NiRhAl2 [P4/mmm] by PET-OMAD-S (machine-learned potential) -> energy of mixing from NiAl and RhAl in the Pm-3m structure 31.18 meV/atom